Within r2SCAN with a full core hole, an O atom (neighbours Zn at 2.02 Å (which has 4 O), Zn at 2.03 Å (4 O), Zn at 2.08 Å (4 O), In at 2.17 Å (6 O)) in amorphous In-Zn-O with In:Zn = 1:3 (undefected host, quenched structure no. 4, broadening width 1 eV, energies corrected to reproduce the experimental peak in ZnO) (remark: such values missed their lab check; a learned potential made the glass) is found to have an O K-edge onset energy (σ = 0.25 Mb) of 531.94 eV, an E_centroid (O K-edge XAS, 528–548 eV) of 538.34 eV, an O K-edge XANES peak energy (peak 1 of 3) of 534.2 eV, a hν at the 2nd of 3 O K-edge absorption maxima of 537.9 eV and an energy of the 3rd of 3 peaks in the O K-edge XAS spectrum of 545.5 eV.
Within LAK with a full core hole on r2SCAN geometries, an O atom (neighbours Zn at 1.90 Å (which has 4 O), Zn at 1.97 Å (4 O), Zn at 2.01 Å (4 O), In at 2.27 Å (6 O)) in amorphous InGaZnO4 (cooled at 270 K/ps) (defect-free, quenched sample 3, 1 eV broadening, energy scale calibrated to ZnO's measured peak) (remark: such values missed their lab check; a learned potential made the glass) is found to have an O K-edge onset energy (σ = 0.25 Mb) of 532.11 eV, an E_centroid (O K-edge XAS, 528–548 eV) of 538.33 eV, an O K-edge XANES peak energy (peak 1 of 3) of 534.0 eV, a hν at the 2nd of 3 O K-edge absorption maxima of 538.8 eV and an energy of the 3rd of 3 peaks in the O K-edge XAS spectrum of 544.3 eV.
Within r2SCAN with half a core hole, an O atom (neighbours In at 2.12 Å (which has 5 O), In at 2.16 Å (6 O), In at 2.21 Å (6 O), In at 2.25 Å (7 O)) in amorphous In-Ga-Zn oxide (In:Ga:Zn = 2:1:2) (defect-free, quenched sample 1, 1 eV broadening, energy scale calibrated to ZnO's measured peak) (remark: such values missed their lab check; a learned potential made the glass) is found to have an O K-edge onset energy (σ = 0.25 Mb) of 531.60 eV, an E_centroid (O K-edge XAS, 528–548 eV) of 538.63 eV, an O K-edge XANES peak energy (peak 1 of 3) of 533.6 eV, a hν at the 2nd of 3 O K-edge absorption maxima of 539.0 eV and an energy of the 3rd of 3 peaks in the O K-edge XAS spectrum of 546.8 eV.
A hydroxyl's O at interstitial H (charge +1) in amorphous In-Ga-Zn oxide (In:Ga:Zn = 10:1:1) was studied in r2SCAN with half a core hole (remark: such values missed their lab check; a learned potential made the glass; some sites aren't minima in HSE06; some sites include a lasting rearrangement of the glass), where its O K-edge XAS leading-edge position at a cross section of 0.25 Mb, averaged across the 7 absorbing atoms each bonded to 3 In, with 1 eV broadening and energies calibrated to the measured ZnO peak equals 533.28 eV, its spectral center of mass of the oxygen K-edge XAS within 528–548 eV, after 1 eV broadening and alignment to the measured ZnO peak, mean over 15 sites equals 539.85 eV, its center of gravity of the O K-edge absorption spectrum between 528 and 548 eV (broadened by 1 eV, calibrated against the measured peak of ZnO, lowest of 15 sites) equals 539.47 eV, its O K-edge XANES centroid energy (max. of 15 sites, range 528–548 eV, broadening 1 eV, calibrated to the expt. ZnO peak) equals 540.35 eV, its dispersion (1 s.d.) of oxygen K-edge X-ray absorption centroids across 15 sites equals 0.27 eV and its E_centroid (O K-edge XAS, 528–548 eV, 1 eV broadening, calibrated to expt. ZnO peak, avg. of the 4 sites bonded to 2 In) equals 539.93 eV.
Within r2SCAN with half a core hole, an O atom (neighbours Ga at 1.83 Å (which has 4 O), Zn at 2.05 Å (4 O), Zn at 2.20 Å (4 O), In at 2.24 Å (5 O); 3.28 Å from the defect) at an O vacancy (charge +2; the missing O was bonded to 1 Ga and 3 Zn; nearest metals Zn at 2.1 Å, Zn at 2.4 Å, Ga at 2.5 Å, Ga at 2.9 Å and Zn at 3.2 Å) in a-InGaZnO (In:Ga:Zn = 1:3:6) (1 eV smearing, energy calibration from the experimental ZnO peak position) (remark: such values missed their lab check; a learned potential made the glass; the structure isn't a minimum in HSE06; includes a lasting rearrangement of the glass) is found to have an O K-edge onset energy (σ = 0.25 Mb) of 531.94 eV, an E_centroid (O K-edge XAS, 528–548 eV) of 538.61 eV, an O K-edge XANES peak energy (peak 1 of 2) of 533.7 eV and a hν at the 2nd of 2 O K-edge absorption maxima of 536.5 eV.
The mean spectrum of 32 random O atoms in amorphous In-Ga-Zn oxide (In:Ga:Zn = 1:1:2) (defect-free, 1 eV broadening, energy scale calibrated to ZnO's measured peak) was studied in r2SCAN with a full core hole (remark: such values missed their lab check; a learned potential made the glass), where its O K-edge onset energy (σ = 0.25 Mb) equals 532.02 eV, its E_centroid (O K-edge XAS, 528–548 eV) equals 538.56 eV and its photon energy at the only peak of the oxygen K-edge X-ray absorption spectrum equals 534.5 eV.
Within LAK with a full core hole on r2SCAN geometries, an O atom (neighbours In at 2.05 Å (which has 5 O), In at 2.11 Å (6 O), In at 2.15 Å (6 O)) in amorphous In-Ga-O with In:Ga = 3:1 (undefected host, quenched structure no. 1, broadening width 1 eV, energies corrected to reproduce the experimental peak in ZnO) (remark: such values missed their lab check; a learned potential made the glass) is found to have an O K-edge onset energy (σ = 0.25 Mb) of 531.55 eV, an E_centroid (O K-edge XAS, 528–548 eV) of 538.26 eV, an O K-edge XANES peak energy (peak 1 of 4) of 533.3 eV, a hν at the 2nd of 4 O K-edge absorption maxima of 536.6 eV, an energy of the 3rd of 4 peaks in the O K-edge XAS spectrum of 539.6 eV and a photon energy of the 4th of 4 absorption maxima at the oxygen K edge of 543.6 eV.
An O atom (neighbours Zn at 2.01 Å (which has 4 O), Zn at 2.03 Å (4 O), In at 2.14 Å (5 O), In at 2.22 Å (5 O)) in a-InGaZnO (In:Ga:Zn = 1:1:4) (undefected host, quenched structure no. 1, broadening width 1 eV, energies corrected to reproduce the experimental peak in ZnO) was studied in r2SCAN with half a core hole (remark: such values missed their lab check; a learned potential made the glass), where its O K-edge onset energy (σ = 0.25 Mb) equals 531.69 eV, its E_centroid (O K-edge XAS, 528–548 eV) equals 538.23 eV and its photon energy at the only peak of the oxygen K-edge X-ray absorption spectrum equals 535.8 eV.
An O atom (neighbours Zn at 1.86 Å (which has 3 O), In at 2.19 Å (5 O), In at 2.28 Å (5 O), In at 2.47 Å (6 O); 3.86 Å from the defect) at an O vacancy (charge 0; the missing O was bonded to 3 In and 1 Ga; nearest metals In at 1.5 Å, In at 1.9 Å, Ga at 2.4 Å, In at 2.8 Å and Zn at 3.2 Å) in a-InGaZnO (In:Ga:Zn = 2:1:1) (1 eV smearing, energy calibration from the experimental ZnO peak position) was studied in LAK with a full core hole on r2SCAN geometries (remark: such values missed their lab check; a learned potential made the glass; includes a lasting rearrangement of the glass), where its O K-edge onset energy (σ = 0.25 Mb) equals 531.43 eV, its E_centroid (O K-edge XAS, 528–548 eV) equals 538.13 eV, its O K-edge XANES peak energy (peak 1 of 3) equals 533.3 eV, its hν at the 2nd of 3 O K-edge absorption maxima equals 536.6 eV and its energy of the 3rd of 3 peaks in the O K-edge XAS spectrum equals 544.0 eV.
An O atom (neighbours Ga at 1.94 Å (which has 5 O), Ga at 2.01 Å (5 O), Ga at 2.04 Å (6 O), Ga at 2.04 Å (5 O)) in amorphous Ga2O3 (a-Ga2O3) (undefected host, quenched structure no. 4, broadening width 1 eV, energies corrected to reproduce the experimental peak in ZnO) was studied in LAK with a full core hole on r2SCAN geometries (remark: such values missed their lab check; a learned potential made the glass), where its O K-edge onset energy (σ = 0.25 Mb) equals 532.60 eV, its E_centroid (O K-edge XAS, 528–548 eV) equals 539.09 eV, its O K-edge XANES peak energy (peak 1 of 2) equals 534.5 eV and its hν at the 2nd of 2 O K-edge absorption maxima equals 541.4 eV.
Within r2SCAN with half a core hole, an O atom (neighbours Zn at 2.01 Å (which has 4 O), In at 2.17 Å (6 O), Zn at 2.34 Å (5 O), In at 2.43 Å (6 O), In at 2.48 Å (6 O)) in a-InGaZnO (In:Ga:Zn = 5:1:3) (lower-energy rearrangement of defect-free quenched sample 2, with a broadening of 1 eV, photon energies calibrated to the peak measured for ZnO) (remark: such values missed their lab check; a learned potential made the glass) is found to have an O K-edge onset energy (σ = 0.25 Mb) of 531.17 eV, an E_centroid (O K-edge XAS, 528–548 eV) of 538.06 eV, an O K-edge XANES peak energy (peak 1 of 3) of 533.9 eV, a hν at the 2nd of 3 O K-edge absorption maxima of 537.4 eV and an energy of the 3rd of 3 peaks in the O K-edge XAS spectrum of 543.4 eV.
An O atom (neighbours Ga at 1.87 Å (which has 4 O), Ga at 1.91 Å (4 O), In at 2.22 Å (6 O), In at 2.46 Å (6 O); 2.22 Å from the defect) at an O vacancy (charge +2; the missing O was bonded to 1 In and 2 Ga; nearest metals Ga at 2.0 Å, In at 2.1 Å, Ga at 2.3 Å, Zn at 2.7 Å and In at 3.4 Å) in a-InGaZnO (In:Ga:Zn = 3:1:1) (1 eV smearing, energy calibration from the experimental ZnO peak position) was studied in LAK with a full core hole on r2SCAN geometries (remark: such values missed their lab check; a learned potential made the glass), where its O K-edge onset energy (σ = 0.25 Mb) equals 532.66 eV, its E_centroid (O K-edge XAS, 528–548 eV) equals 538.35 eV, its O K-edge XANES peak energy (peak 1 of 2) equals 535.0 eV and its hν at the 2nd of 2 O K-edge absorption maxima equals 538.7 eV.